Calculated properties

CaLaPt5Ge2 (space group P4/mmm) by r2SCAN -> real permittivity ε′ at 633 nm -7.4, imaginary permittivity ε″ at 633 nm 28
Ti3V3C (space group Fd-3m) by r2SCAN -> average volume per atom 13.7 Å³ per atom
SrGaAlTe4 (space group P4/nbm) by HSE06 -> theoretical band gap 1.56 eV
Sr₂ScPd₇P₃ (space group I4̄m2, #119) by r2SCAN -> Im ε_inter at ħω = 3 eV 9.5, Im ε_inter at ħω = 5 eV 5.4
PtRhO₄ (space group I4₁md, #109) by r2SCAN -> magnetization M 0.14 μB per atom
V₁₂Co₃Ni (space group Pmmm, #47) by r2SCAN -> ⟨V_Bader⟩(V) 11.1 Å3, ⟨V_Bader⟩(Co) 16.1 Å3, ⟨V_Bader⟩(Ni) 15.8 Å3
Rb₂PaF₇ (space group C2/c, #15) by r2SCAN shifted to the HSE06 gap + SOC -> RI (long-wavelength limit) 1.55, electronic dielectric constant 2.39, real refractive index (589 nm) 1.56, optical anisotropy Δn in the long-wavelength limit 0.034, optical anisotropy Δn (589 nm) 0.036, Abbe number 60
AuGeS (space group Pca21) by HSE06 -> theoretical band gap 0.00 eV
C₁₃H₉BrO (space group P1̄, #2) by r2SCAN+rVV10 -> E_form -0.04 eV atom⁻¹
Y8PtAs3Te4 (space group R-3m) by r2SCAN+rVV10 (remark: metallic, and in good metals electrons carry most of the heat) -> bulk modulus divided by modulus of rigidity 1.66, longitudinal sound velocity vL 4.48 km s⁻¹, shear sound velocity 2.59 km s⁻¹, average sound velocity 2.88 km s⁻¹, Debye temperature 286 K, lower limit of lattice thermal conductivity 0.60 W/mK
K₂SiH₅F (space group I4mm, #107) by r2SCAN + SOC -> hole-band spin splitting 0.00 meV, energy separation of the spin-split conduction bands 0.00 meV
Sr₃AlSn₃ (space group C2/m, #12) by r2SCAN -> theoretical band gap 0.00 eV